First-principles data

Compound; Space group; Case; Method; Result
PuRuGaH2; Cmcm, no. 63; -; r²SCAN; net spin moment 0.0 μB/atom
La2Rh6Sb; C2/m; 121Sb Mössbauer spectrum; r²SCAN; "Sb Mössbauer shift δ (w.r.t. InSb) 2.48 mm/s; antimony nuclear quadrupole coupling e²Qq 3.41 mm/s; Vzz at the Sb nucleus -7.78 ×10²¹ V/m²; antimony electric field gradient (EFG) asymmetry parameter 0.17"